We ran rev-vdW-DF2 on Sb₂TeS₂ (C2/m) and found that its chain binding energy is 447 meV/Å and its E_chain − E_bulk per unit length (free chain vs. most stable solid) is 542 meV/Å.
We ran r²SCAN+D4 on ZrVCl6 (P-31m) and found that its chain binding energy is 85 meV/Å and its E_chain − E_bulk per unit length (free chain vs. most stable solid) is 132 meV/Å.